First-principles data

DFT (r2SCAN) run on Al3Pt2Sr2 (C2/m), (001) face, 12.9 Å film finished: WF = 3.26 eV
HSE03 run on InPd2Th2 (P4/mbm), (100) face, 3.9 Å film finished: WF = 3.22 eV
DFT (PBEsol) run on Cr2CoSe4 (C2/m), (001) face, 10.9 Å film finished: WF = 4.96 eV
r2SCAN+rVV10+SOC run on SnAg3Ba (I4mm), (100) face, 9.9 Å film finished: WF = 3.56 eV
DFT (PBEsol) run on Y2C, (001)-oriented film, about 8 Å thick, with Sc for the outermost Y finished: WF = 2.93 eV
r2SCAN+SOC run on Pd2IrTe6 (P-31m), (10-10) face, 6.2 Å film finished: WF = 4.97 eV
DFT (PBEsol) run on InSbTe2, ultrathin sheet finished: WF = 4.00 eV
DFT (r2SCAN) run on RhMn4Ta5 (P4/mmm), (110) face, 8.5 Å film finished: WF = 4.64 eV